## SrCaRu2O6 (I-42m), +3% uniaxial strain along [110]
DFT (PBEsol) results
density of electronic states g(E) within roughly 0.2 eV on either side of the Fermi level: 0.741 states/eV per atom
spin polarisation of the electronic states near the Fermi level: -23.61 %
largest local spin magnetic moment μ_spin: 0.184 Bohr magnetons
elastic strain energy: 2.689 meV per atom
uniaxial stress (+ tensile, − compressive): 2.818 GPa

## Ti2MoWCN (Imm2)
optB88-vdW results
density of electronic states g(E) within roughly 0.2 eV on either side of the Fermi level: 0.820 states/eV per atom